Calculated properties

EuVO4, slab cut parallel to the (001) plane, ca. 11 Å thick by HSE06 => largest local spin magnetic moment μ_spin 5.963 μ_B
Nb2VSi2 (space group P4/mbm, No. 127), neutral Nb-site vacancy (v_Nb), 30-site supercell by r²SCAN => average outward displacement of the defect's nearest neighbors -0.160 Å, greatest distance moved by any host atom 0.244 Å
(1 0 0) Na2BaSiSe4 surface (space group I-42m, No. 121), 11.1 Å slab by HSE06 => surface formation energy 0.30 J/m^2
CaIrO4 (space group P21/c, No. 14) by HSE12s => magnetic moment 0.17 μB/atom
Sr3Cr2O8 (space group R-3m, No. 166), neutral O-site vacancy (VO) (5-fold site), vs. pure elements, 26 atoms/cell by GGA-PBEsol => energy of formation 4.21 eV
(10-10) Hf3Ir2RhAl3 surface (space group P-62m, No. 189), 18.6 Å slab by HSE06 (remark: doubtful: it includes the strain energy of another functional's geometry) => surface formation energy 2.42 J/m^2
CaZn2 (space group P63/mmc, No. 194) by HSE06 => DOS within ~0.4 eV of E_F 0.368 states/eV per atom
WO3 (space group P-421m, No. 113), Co substituting for W (CoW), substitution level 1/8 by r²SCAN+rVV10 => total spin moment m_s of the cell 3 μ_B, largest local spin magnetic moment μ_spin 0.913 μ_B
LaPt5Sb (space group P-1, No. 2), neutral Sb-site vacancy (VSb), vs. pure elements, 42 atoms/cell by r²SCAN+rVV10 (remark: doubtful: it includes the strain energy of another functional's geometry) => energy of formation 3.24 eV
CaCuAs (space group P31m, No. 157), Co substituting for Cu (CoCu), substitution level 1/9 by r²SCAN => theoretical energy of the lowest unoccupied state relative to the highest occupied state 0.000 eV
Ni4S, slab cut parallel to the (001) plane, ca. 10 Å thick by WC => DOS within ~0.2 eV of E_F 1.222 states/eV per atom
In3Ga2AsSb4 (space group P1), Pb substituting for In (next to 1 As and 3 Sb), 1 in 9 by optB88-vdW => theoretical energy of the lowest unoccupied state relative to the highest occupied state 0.000 eV
(1 0 0) ordered Hg0.2Zn0.8Te surface (space group Imm2, No. 44), 8.7 Å slab by r²SCAN+rVV10 => electron affinity (EA) 3.50 eV
NaBa3Ta2O9 (space group P-3m1, No. 164), N substituting for O (NO) (next to 2 Ta), substitution level 1/18 by HSE06 => ΔE_sub 4.34 eV
(0 1 0) LaCoN3 surface (space group C2/m, No. 12), 6.0 Å slab by r²SCAN+rVV10 => surface formation energy 1.03 J/m^2
Sr2MgRh4Ge3 (space group P-4m2, No. 115) by r²SCAN+SOC => DOS within ~0.4 eV of E_F 0.409 states/eV per atom
Rb2RhCo2S4 (space group Fmmm), Fe substituting for Co, 1 in 8 by r²SCAN => total spin moment m_s of the cell 13 μ_B, largest local spin magnetic moment μ_spin 2.320 μ_B
CaTi2O4-type Fe3O4, Si substituting for Fe (SiFe) (site 1 of 2), substitution level 1/18 by HSE06 (remark: not the ground state) => total spin moment m_s of the cell 78 μ_B, largest local spin magnetic moment μ_spin 4.102 μ_B
Sr3Sn2O7 (space group Cmcm, No. 63), H substituting for O (HO) (site 1 of 4), substitution level 1/28 by r²SCAN+rVV10 => ΔE_sub 5.17 eV
LiRuO3 (space group C2/m, No. 12), neutral Ru antisite on the Li site (RuLi), vs. pure elements, 30 atoms/cell by MACE-MPA-0 (machine-learned potential) => energy of formation 1.85 eV
CuZnBi (space group F-43m, No. 216) by HSE12s => DOS within ~0.4 eV of E_F 0.257 states/eV per atom
CuAg2TaSSe3 (space group Cm, No. 8) by AM05 => theoretical energy band gap 1.52 eV
PdAuSnSb, slab cut parallel to the (11-20) plane, ca. 8 Å thick, outermost tin exchanged for lead by HSE06 => WF 4.44 eV
SnGe5SSe5 (space group Pm), neutral Se vacancy (site 5 of 5), 24-atom cell, from the pure elements by HSE06 (remark: doubtful: it includes the strain energy of another functional's geometry) => energy of formation 2.33 eV